{"compound": "MnCo5Ge2", "space_group": "P4/mmm", "method": "r²SCAN", "calculated density [g/cm³]": 8.95, "energy above the convex hull of competing phases [meV/atom]": 10, "E_coh [eV per atom]": 4.46, "total density of states (TDOS) at E_F [per eV per atom]": 0.62}